Computed values

DFT (r2SCAN) run on orthorhombic MgTi5Cr6Ge6 (100) [Amm2, orthorhombic] finished: E_surf = 1.7 J m-2
DFT (r2SCAN) run on cubic Mo2Fe3Si (110) [P4332, cubic] finished: E_surf = 2.7 J m-2
DFT (r2SCAN) run on orthorhombic calcium chloride (210) [Pnnm, orthorhombic] finished: E_surf = 0.3 J m-2
DFT (r2SCAN) run on orthorhombic Th2Fe2In (041) [Cmmm, orthorhombic] finished: E_surf = 1.2 J m-2
DFT (r2SCAN) run on Ni8Ga7Ge [R3], (11-20) surface, no spin finished: E_surf = 1.7 J m-2
DFT (r2SCAN) run on Bi3InIr4O14 [R-3m], (10-11) surface finished: E_surf = 1.2 J m-2
DFT (r2SCAN) run on rhombohedral HgNiO3 (0001) [R-3c, rhombohedral] finished: E_surf = 0.8 J m-2
DFT (r2SCAN) run on monoclinic SrCaFeNbO6 (310) [C2/c, monoclinic] (remark: may be polar) finished: E_surf = 1.2 J m-2